Relaxed structures from a DFT study of Zn on Si's site at the 30° Shockley partial in Si (Fd-3m)

They can include metastable forms and reference structures, such as a clean host or a free molecule. Learned potentials proposed many of the starting structures, and made any amorphous part.

The defect in the dipole's cell (Si575Zn, charge +2), relaxed in r2SCAN:
576
Lattice="20.5541 -18.8822 0.9265 19.5229 18.8822 -0.7957 0 0 15.3992" pbc="T T T"
Si 11.991 9.02 -0.313
Si 27.564 9.834 -0.267
Si 25.382 6.677 -0.168
Si 25.359 9.027 -0.184
Si 14.23 9.8 -0.203
Si 14.256 12.167 -0.185
Si 16.553 3.528 -0.079
Si 23.231 3.53 -0.059
Si 16.499 5.885 -0.149
Si 23.173 5.885 -0.12
Si 18.725 6.664 -0.12
Si 18.704 9.022 -0.141
Si 20.927 9.805 -0.137
Si 20.936 12.164 -0.113
Si 16.494 12.949 -0.127
Si 23.155 12.951 -0.14
Si 16.554 15.311 -0.055
Si 23.191 15.309 -0.074
Si 21.023 2.741 -0.037
Si 18.792 16.105 -0.032
Si 12.381 -0.409 0.143
Si 18.928 -0.397 0.088
Si 14.556 0.389 0.074
Si 21.138 0.386 0.073
Si 19.057 -2.752 0.187
Si 12.424 -2.776 0.266
Si 25.766 -2.753 0.273
Si 28.087 -6.673 0.416
Si 10.287 -6.03 0.432
Si 10.283 -3.721 0.432
Si 8.045 -6.717 0.55
Si 30.323 -5.861 0.523
Si 30.327 -3.477 0.475
Si 5.874 -2.767 0.662
Si 32.591 -2.729 0.821
Si 5.952 -0.388 0.838
Si 3.785 0.413 0.929
Si 39.514 -0.406 1.036
Si 37.307 0.397 1.076
Si 32.783 -0.38 1.238
Si 4.06 2.766 1.158
Si 6.328 3.531 1.24
Si 6.374 5.894 1.321
Si 33.1 3.603 1.421
Si 33.126 5.944 1.472
Si 8.624 6.643 1.523
Si 30.89 2.878 1.648
Si 28.689 6.743 1.623
Si 28.68 9.077 1.637
Si 10.875 9.828 1.587
Si 9.185 -0.62 1.713
Si 10.949 2.694 1.681
Si 13.135 5.875 1.684
Si 15.356 9.023 1.735
Si 24.25 9.804 1.75
Si 13.174 3.513 1.766
Si 26.541 3.551 1.813
Si 19.843 5.88 1.814
Si 26.499 5.906 1.751
Si 15.366 6.661 1.761
Si 22.06 6.663 1.806
Si 22.035 9.018 1.786
Si 17.586 9.805 1.779
Si 17.603 12.167 1.802
Si 24.251 12.154 1.77
Si 19.831 12.952 1.818
Si 17.683 2.742 1.869
Si 24.345 2.747 1.873
Si 19.902 3.523 1.878
Si 19.884 15.311 1.889
Si 22.107 16.109 1.871
Si 15.605 -0.399 2.047
Si 22.27 -0.402 2.003
Si 28.814 -0.388 2.004
Si 11.247 0.369 2.04
Si 17.816 0.389 2.013
Si 24.47 0.391 1.984
Si 17.941 -16.12 2.08
Si 20.171 -15.325 2.064
Si 20.231 -12.966 2.148
Si 20.184 -3.536 2.121
Si 15.731 -2.754 2.132
Si 22.403 -2.756 2.132
Si 15.815 -12.162 2.199
Si 22.462 -12.183 2.167
Si 15.82 -9.81 2.229
Si 22.484 -9.821 2.201
Si 18.037 -9.029 2.194
Si 24.717 -9.045 2.25
Si 18.017 -6.673 2.183
Si 24.709 -6.682 2.232
Si 13.573 -5.903 2.243
Si 20.236 -5.893 2.177
Si 13.529 -3.549 2.193
Si 26.905 -3.535 2.239
Si 11.387 -9.061 2.346
Si 26.94 -5.899 2.313
Si 9.168 -2.879 2.323
Si 29.127 -2.716 2.326
Si 30.875 0.617 2.265
Si 29.199 -9.858 2.409
Si 11.375 -6.722 2.368
Si 31.451 -6.675 2.475
Si 6.939 -5.949 2.493
Si 6.958 -3.611 2.538
Si 33.698 -5.914 2.656
Si 33.743 -3.548 2.727
Si 7.253 0.37 2.689
Si 36.008 -2.779 2.802
Si 2.705 -0.403 2.838
Si 0.508 0.4 2.883
Si 36.276 -0.423 3.009
Si 34.11 0.384 3.082
Si 7.474 2.708 3.149
Si 34.191 2.762 3.294
Si 32.026 6.718 3.419
Si 9.746 3.432 3.538
Si 29.791 3.722 3.547
Si 9.751 5.822 3.48
Si 29.784 6.032 3.546
Si 11.992 9.022 3.538
Si 11.986 6.642 3.583
Si 14.229 9.805 3.648
Si 27.575 9.827 3.586
Si 14.319 2.735 3.732
Si 27.654 2.771 3.734
Si 16.495 5.879 3.702
Si 23.18 5.885 3.732
Si 18.72 6.661 3.73
Si 25.389 6.68 3.682
Si 18.704 9.021 3.707
Si 25.364 9.032 3.666
Si 20.927 9.806 3.712
Si 14.253 12.174 3.667
Si 20.941 12.166 3.734
Si 16.492 12.949 3.73
Si 23.162 12.954 3.708
Si 21.028 2.742 3.815
Si 16.547 3.521 3.774
Si 23.236 3.529 3.795
Si 16.548 15.31 3.804
Si 23.212 15.313 3.771
Si 18.786 16.104 3.825
Si 18.963 -0.395 3.936
Si 25.532 -0.401 3.949
Si 21.17 0.388 3.927
Si 27.702 0.404 3.901
Si 21.265 -16.116 3.985
Si 16.873 -15.316 4.032
Si 23.508 -15.322 4.013
Si 19.064 -2.751 4.037
Si 12.23 -0.426 4.048
Si 14.447 0.385 3.955
Si 16.913 -12.958 4.107
Si 23.571 -12.962 4.095
Si 19.133 -12.174 4.082
Si 19.145 -9.815 4.116
Si 21.369 -9.035 4.122
Si 21.353 -6.676 4.11
Si 16.906 -5.892 4.11
Si 23.58 -5.9 4.142
Si 16.854 -3.538 4.058
Si 23.531 -3.543 4.08
Si 12.417 -2.772 4.123
Si 25.752 -2.75 4.126
Si 25.814 -12.189 4.162
Si 12.507 -9.831 4.242
Si 25.842 -9.822 4.187
Si 14.714 -9.028 4.163
Si 14.694 -6.678 4.156
Si 28.083 -9.045 4.306
Si 28.094 -6.666 4.262
Si 10.244 -5.909 4.289
Si 10.224 -3.549 4.296
Si 30.347 -3.46 4.305
Si 8.041 -6.711 4.404
Si 30.332 -5.848 4.36
Si 5.914 -2.785 4.502
Si 32.632 -2.741 4.647
Si 6.125 -0.424 4.623
Si 3.914 0.395 4.729
Si 30.94 0.615 4.726
Si 39.496 -0.41 4.933
Si 32.994 -0.407 4.987
Si 37.306 0.397 4.987
Si 4.076 2.758 4.997
Si 6.34 3.521 5.073
Si 33.134 3.616 5.242
Si 6.382 5.888 5.161
Si 33.14 5.954 5.32
Si 30.935 2.871 5.375
Si 8.628 6.643 5.367
Si 10.873 9.836 5.435
Si 10.921 2.68 5.546
Si 13.125 5.865 5.537
Si 28.695 6.735 5.505
Si 28.685 9.071 5.501
Si 13.158 3.498 5.62
Si 26.501 5.904 5.604
Si 15.36 6.653 5.61
Si 15.355 9.016 5.581
Si 22.034 9.019 5.635
Si 17.586 9.799 5.629
Si 24.248 9.802 5.6
Si 24.245 12.152 5.624
Si 29.011 -0.354 5.743
Si 17.687 2.744 5.718
Si 24.353 2.745 5.728
Si 19.903 3.525 5.728
Si 26.549 3.55 5.659
Si 19.844 5.881 5.663
Si 22.06 6.664 5.654
Si 17.609 12.16 5.65
Si 19.837 12.95 5.666
Si 19.894 15.309 5.733
Si 22.119 16.11 5.712
Si 17.838 0.391 5.841
Si 17.952 -16.116 5.943
Si 20.177 -15.318 5.925
Si 15.638 -0.399 5.856
Si 22.269 -0.4 5.884
Si 24.472 0.391 5.876
Si 20.235 -12.959 6.002
Si 15.826 -12.153 6.046
Si 22.464 -12.174 6.02
Si 18.041 -9.025 6.046
Si 18.018 -6.67 6.038
Si 20.237 -5.89 6.03
Si 13.536 -3.553 6.041
Si 20.185 -3.534 5.976
Si 15.736 -2.754 5.975
Si 22.404 -2.755 5.988
Si 11.091 0.35 5.987
Si 15.825 -9.803 6.08
Si 22.489 -9.813 6.051
Si 24.722 -9.034 6.101
Si 24.72 -6.67 6.08
Si 13.578 -5.906 6.085
Si 26.928 -3.513 6.081
Si 11.388 -9.062 6.171
Si 11.379 -6.725 6.169
Si 26.955 -5.881 6.158
Si 29.164 -2.692 6.155
Si 29.2 -9.857 6.256
Si 31.446 -6.663 6.324
Si 6.929 -5.946 6.348
Si 9.142 -2.868 6.3
Si 6.938 -3.61 6.418
Si 33.693 -5.91 6.511
Si 33.738 -3.542 6.586
Si 2.778 -0.404 6.643
Si 7.085 0.398 6.64
Si 35.998 -2.771 6.66
Si 0.584 0.4 6.704
Si 36.182 -0.407 6.897
Si 9.138 -0.616 6.953
Si 33.988 0.424 6.976
Si 7.444 2.726 7.018
Si 34.164 2.787 7.151
Si 9.742 5.827 7.333
Si 32.034 6.723 7.268
Si 9.729 3.44 7.393
Si 29.856 3.569 7.374
Si 29.83 5.926 7.383
Si 11.981 6.643 7.432
Si 11.99 9.022 7.384
Si 27.562 9.841 7.427
Si 25.383 6.674 7.531
Si 25.36 9.025 7.515
Si 14.231 9.796 7.493
Si 14.26 12.162 7.507
Si 14.331 2.735 7.579
Si 27.675 2.771 7.577
Si 16.552 3.529 7.622
Si 23.235 3.528 7.644
Si 16.498 5.886 7.551
Si 23.174 5.883 7.582
Si 18.723 6.665 7.58
Si 18.704 9.023 7.56
Si 20.926 9.806 7.563
Si 20.935 12.165 7.588
Si 16.498 12.944 7.574
Si 23.153 12.953 7.561
Si 16.561 15.305 7.645
Si 23.19 15.31 7.627
Si 27.912 0.43 7.706
Si 21.026 2.74 7.666
Si 18.799 16.104 7.669
Si 21.284 -16.115 7.833
Si 12.378 -0.409 7.842
Si 18.934 -0.396 7.798
Si 25.686 -0.39 7.777
Si 14.553 0.389 7.774
Si 21.146 0.386 7.79
Si 16.863 -15.316 7.887
Si 23.523 -15.323 7.856
Si 23.579 -12.962 7.94
Si 19.133 -12.172 7.935
Si 16.847 -3.534 7.91
Si 23.55 -3.531 7.928
Si 19.058 -2.75 7.889
Si 16.912 -12.956 7.959
Si 25.822 -12.194 8.007
Si 19.15 -9.813 7.967
Si 25.846 -9.824 8.035
Si 14.71 -9.029 8.015
Si 21.374 -9.031 7.973
Si 14.685 -6.678 8.009
Si 21.363 -6.671 7.959
Si 16.898 -5.889 7.961
Si 23.591 -5.891 7.99
Si 12.423 -2.776 7.965
Si 25.78 -2.745 7.974
Si 12.495 -9.813 8.092
Si 28.093 -6.663 8.111
Si 10.287 -6.029 8.131
Si 10.282 -3.721 8.131
Si 28.084 -9.044 8.155
Si 8.043 -6.712 8.246
Si 30.327 -5.84 8.213
Si 30.336 -3.446 8.159
Si 5.873 -2.766 8.362
Si 32.612 -2.732 8.508
Si 5.949 -0.387 8.539
Si 3.781 0.413 8.631
Si 39.559 -0.41 8.749
Si 37.37 0.396 8.792
Si 32.895 -0.393 8.896
Si 4.059 2.766 8.859
Si 6.328 3.53 8.939
Si 6.374 5.894 9.02
Si 33.127 3.62 9.119
Si 33.142 5.958 9.175
Si 8.623 6.643 9.221
Si 30.919 2.904 9.342
Si 28.694 6.745 9.298
Si 28.682 9.078 9.322
Si 10.873 9.832 9.283
Si 9.182 -0.62 9.41
Si 10.947 2.694 9.38
Si 13.133 5.877 9.383
Si 26.508 5.901 9.444
Si 15.354 9.025 9.435
Si 24.251 9.803 9.448
Si 13.172 3.514 9.465
Si 26.56 3.545 9.507
Si 19.842 5.881 9.514
Si 15.365 6.663 9.461
Si 22.06 6.664 9.505
Si 22.036 9.019 9.485
Si 17.585 9.805 9.48
Si 17.603 12.166 9.505
Si 24.251 12.154 9.469
Si 19.831 12.952 9.52
Si 17.683 2.743 9.569
Si 24.364 2.745 9.569
Si 19.901 3.525 9.577
Si 19.884 15.31 9.593
Si 22.107 16.108 9.573
Si 15.602 -0.399 9.746
Si 22.316 -0.396 9.709
Si 28.949 -0.353 9.731
Si 11.244 0.369 9.738
Si 17.81 0.39 9.713
Si 24.538 0.393 9.691
Si 17.957 -16.118 9.789
Si 20.182 -15.321 9.771
Si 20.192 -3.531 9.821
Si 15.73 -2.753 9.832
Si 22.413 -2.751 9.833
Si 20.239 -12.961 9.851
Si 15.827 -12.151 9.9
Si 22.468 -12.178 9.868
Si 15.827 -9.801 9.929
Si 22.49 -9.816 9.901
Si 18.043 -9.022 9.894
Si 24.723 -9.039 9.949
Si 18.023 -6.667 9.883
Si 24.719 -6.674 9.93
Si 13.572 -5.901 9.942
Si 20.242 -5.887 9.876
Si 13.528 -3.548 9.892
Si 26.93 -3.521 9.937
Si 31.041 0.649 9.897
Si 11.387 -9.057 10.044
Si 26.952 -5.889 10.012
Si 9.168 -2.878 10.022
Si 29.161 -2.702 10.036
Si 29.198 -9.858 10.107
Si 11.375 -6.72 10.067
Si 31.446 -6.669 10.17
Si 6.939 -5.949 10.192
Si 6.957 -3.611 10.238
Si 33.7 -5.93 10.348
Si 33.752 -3.572 10.41
Si 7.251 0.37 10.39
Si 36.013 -2.783 10.499
Si 2.712 -0.405 10.549
Si 0.518 0.398 10.601
Si 36.312 -0.431 10.707
Si 34.144 0.361 10.769
Si 7.474 2.708 10.849
Si 34.175 2.744 11.001
Si 32.027 6.727 11.116
Si 9.745 3.432 11.237
Si 29.794 3.761 11.233
Si 9.75 5.822 11.18
Si 29.78 6.062 11.227
Si 11.989 9.023 11.236
Si 11.985 6.643 11.281
Si 14.228 9.805 11.349
Si 27.579 9.822 11.28
Si 14.318 2.736 11.431
Si 27.671 2.786 11.438
Si 16.493 5.882 11.402
Si 23.184 5.885 11.427
Si 18.72 6.663 11.43
Si 25.394 6.679 11.375
Si 18.704 9.022 11.408
Si 25.366 9.03 11.362
Si 20.927 9.807 11.412
Si 14.249 12.174 11.369
Si 20.942 12.166 11.435
Si 16.489 12.948 11.432
Si 23.163 12.953 11.408
Si 21.033 2.743 11.511
Si 16.545 3.523 11.472
Si 23.242 3.529 11.488
Si 16.542 15.309 11.507
Si 23.213 15.312 11.472
Si 18.78 16.103 11.528
Si 18.967 -0.395 11.628
Si 21.176 0.389 11.614
Si 21.269 -16.117 11.692
Si 16.86 -15.323 11.736
Si 23.511 -15.323 11.716
Si 19.066 -2.75 11.735
Si 12.227 -0.426 11.747
Si 25.629 -0.391 11.664
Si 14.443 0.385 11.653
Si 27.841 0.43 11.659
Si 16.911 -12.963 11.809
Si 23.572 -12.963 11.797
Si 19.132 -12.175 11.783
Si 19.147 -9.815 11.816
Si 21.372 -9.033 11.822
Si 21.359 -6.672 11.809
Si 16.908 -5.89 11.808
Si 23.588 -5.894 11.841
Si 16.855 -3.536 11.756
Si 23.545 -3.533 11.778
Si 12.416 -2.772 11.822
Si 25.776 -2.746 11.828
Si 25.814 -12.192 11.862
Si 12.509 -9.824 11.94
Si 25.841 -9.825 11.887
Si 14.715 -9.024 11.862
Si 14.695 -6.674 11.855
Si 28.081 -9.052 12.006
Si 28.088 -6.675 11.962
Si 10.244 -5.909 11.988
Si 10.223 -3.548 11.995
Si 30.338 -3.483 12.022
Si 8.042 -6.715 12.101
Si 30.323 -5.864 12.065
Si 5.915 -2.787 12.204
Si 32.631 -2.811 12.334
Si 6.129 -0.426 12.327
Si 3.918 0.394 12.436
Zn 30.839 0.647 12.447
Si 32.92 -0.496 12.564
Si 39.484 -0.411 12.646
Si 37.286 0.392 12.7
Si 4.079 2.756 12.699
Si 6.342 3.519 12.774
Si 33.072 3.59 12.934
Si 6.382 5.886 12.862
Si 33.121 5.936 13.016
Si 30.834 2.903 13.091
Si 8.628 6.64 13.067
Si 10.872 9.829 13.137
Si 10.921 2.681 13.246
Si 13.125 5.866 13.236
Si 28.695 6.735 13.204
Si 28.683 9.07 13.201
Si 13.158 3.498 13.32
Si 26.499 5.91 13.302
Si 15.359 6.655 13.311
Si 22.062 6.663 13.35
Si 15.353 9.019 13.283
Si 22.035 9.018 13.333
Si 17.586 9.8 13.329
Si 24.25 9.801 13.297
Si 24.247 12.15 13.323
Si 17.687 2.744 13.414
Si 24.352 2.749 13.424
Si 19.904 3.526 13.423
Si 26.548 3.557 13.358
Si 19.845 5.882 13.361
Si 17.607 12.162 13.351
Si 19.836 12.95 13.366
Si 19.891 15.309 13.434
Si 22.118 16.108 13.412
Si 17.837 0.391 13.532
Si 17.942 -16.121 13.645
Si 20.17 -15.322 13.626
Si 15.637 -0.399 13.551
Si 22.272 -0.401 13.564
Si 29.036 -0.382 13.613
Si 24.478 0.394 13.553
Si 20.231 -12.963 13.703
Si 15.812 -12.162 13.743
Si 22.46 -12.178 13.72
Si 18.036 -9.03 13.745
Si 18.016 -6.673 13.736
Si 20.236 -5.893 13.728
Si 13.535 -3.552 13.74
Si 20.184 -3.535 13.672
Si 15.736 -2.754 13.673
Si 22.405 -2.756 13.683
Si 11.093 0.351 13.688
Si 15.818 -9.808 13.778
Si 22.485 -9.817 13.751
Si 24.718 -9.042 13.801
Si 24.714 -6.678 13.781
Si 13.577 -5.906 13.784
Si 26.923 -3.531 13.785
Si 11.387 -9.062 13.871
Si 11.378 -6.724 13.869
Si 26.949 -5.897 13.861
Si 29.162 -2.722 13.889
Si 29.199 -9.861 13.957
Si 31.44 -6.674 14.028
Si 6.933 -5.951 14.047
Si 9.143 -2.868 14
Si 6.941 -3.615 14.118
Si 33.685 -5.916 14.217
Si 33.728 -3.549 14.301
Si 2.773 -0.405 14.346
Si 7.09 0.398 14.341
Si 35.98 -2.772 14.361
Si 0.576 0.398 14.409
Si 36.074 -0.4 14.572
Si 33.816 0.414 14.643
Si 9.142 -0.617 14.655
Si 7.446 2.726 14.719
Si 34.113 2.766 14.84
Si 9.743 5.827 15.034
Si 32.022 6.716 14.966
Si 9.731 3.44 15.094
Si 29.824 3.592 15.096
Si 29.81 5.941 15.104
Si 11.982 6.642 15.133
Si 14.332 2.735 15.278
Si 27.648 2.775 15.287
Si 27.809 0.422 15.422
Si 21.281 -16.116 15.532
Si 25.609 -0.4 15.481
Si 16.827 -15.331 15.578
Si 23.521 -15.325 15.555
Si 23.577 -12.965 15.64
Si 19.119 -12.182 15.633
Si 16.846 -3.535 15.608
Si 23.538 -3.54 15.626
Si 16.894 -12.969 15.656
Si 25.82 -12.197 15.707
Si 19.141 -9.821 15.666
Si 25.842 -9.829 15.735
Si 14.706 -9.033 15.714
Si 21.367 -9.038 15.672
Si 14.683 -6.68 15.708
Si 21.356 -6.678 15.659
Si 16.897 -5.892 15.66
Si 23.583 -5.899 15.69
Si 12.491 -9.817 15.791
Si 28.081 -9.052 15.856
